Calculated properties

crystal  space group  functional  mean electron effective mass [electron masses]
CoO2  Pnma  r2SCAN+U  2.80
CsBrO<sub>3</sub>  R3m  r2SCAN  1.10
Sr<sub>2</sub>NpZrS<sub>6</sub> (strontium neptunium zirconium sulfide)  P2<sub>1</sub>/c  r2SCAN+rVV10  9.50
Sr<sub>2</sub>ScVO<sub>6</sub> (strontium scandium vanadium oxide)  Fm-3m  r2SCAN  1.00
InHCl<sub>4</sub>  C2/c  r2SCAN+rVV10  0.84
Sr<sub>3</sub>CaCu<sub>2</sub>O<sub>6</sub> (strontium calcium copper oxide)  Cm  r2SCAN  2.00
Rb<sub>3</sub>LiPu<sub>2</sub>O<sub>6</sub> (rubidium lithium plutonium oxide)  C2/m  r2SCAN  13.00
RbSmHgTe3  Cmcm  r2SCAN+rVV10  0.28